r2SCAN+rVV10 run on dimer-reconstructed Ge(100)-(2×1) surface, each dimer atom capped by one H, after uptake of 1.6 HF nm⁻², surface area of 1.28 nm² per cell (remark: a rebuilt layer, which a real surface needn't reach; from a provisional projection) finished: mean ICOHP per F–Ge bond, added F with 1 Ge neighbours = -6.79 eV, mean fluorine–germanium bond order (ICOBI) for added fluorine bound to 1 Ge = 0.65